WC gives OsAgS3 (osmium silver sulfide) (R3c, no. 161) a mean density of states in a window of roughly ±0.2 eV centred on EF of 0.667 states/eV per atom.

GGA-PBE gives Al2AsBi (R3m, no. 160) (on the lattice of Al2SbBi) (remark: doubtful) a mean density of states in a window of roughly ±0.2 eV centred on EF of 0.046 states/eV per atom.

r²SCAN predicts that CoNiSi2 (cobalt nickel silicide) (Pmm2, no. 25) has a mean density of states in a window of roughly ±0.2 eV centred on EF of 0.241 states/eV per atom, an average Fermi velocity of 5.239 10⁵ m/s, a spin polarization near the Fermi level of -27.50 % and a largest local spin magnetic moment μ_spin of 0.578 μB.

GGA-PBEsol predicts that VWC2 (vanadium tungsten carbide) (Pmm2, no. 25) has a mean density of states in a window of roughly ±0.2 eV centred on EF of 0.733 states/eV per atom and an average Fermi velocity of 3.044 10⁵ m/s.